Calculated properties

wurtzite boron nitride, neutral nitrogen antisite on the boron site (N_B), 36-atom cell, N-rich / SevenNet-l3i5 (machine-learned potential) / formation energy: 4.78 eV
Ga1 Mo4 S4 Se4 in Cm, neutral gallium self-interstitial (Ga_i), 26-atom cell, from the pure elements / PET-OMat-S (machine-learned potential) / formation energy: 2.12 eV
Mo2 S7 Se1 W2 in Pm, neutral sulfur antisite on the molybdenum site (S_Mo) (next to 6 S), 24-atom cell, from the pure elements / r²SCAN+rVV10 (remark: doubtful: it includes the strain energy of another functional's geometry) / formation energy: 6.38 eV
As2 Mg3 O2 Pb2 in I4/mmm, neutral missing magnesium atom (v_Mg) (4-fold site), 36-atom cell, from the pure elements / r²SCAN+rVV10 (remark: doubtful: it includes the strain energy of another functional's geometry) / formation energy: 5.70 eV
Al2 Ga1 O6 Sc1 in R3, neutral hydrogen interstitial defect (H_i), 40-atom cell, from the pure elements / PET-OMat-S (machine-learned potential) / formation energy: 1.45 eV
Ge3 Si1 in P-6m2, neutral missing germanium atom (v_Ge) (next to 1 Ge and 3 Si), 32-atom cell, Si-rich / DFT (PBEsol) / formation energy: 2.96 eV
pyrite-type nickel diarsenide in Pa-3, neutral missing nickel atom (v_Ni), 24-atom cell, As-rich / SevenNet-0 (machine-learned potential) / formation energy: 1.17 eV
As1 Ga3 P1 Sb1 in P3m1, neutral copper interstitial defect (Cu_i), 24-atom cell, from the pure elements / SevenNet-0 (machine-learned potential) / formation energy: 0.89 eV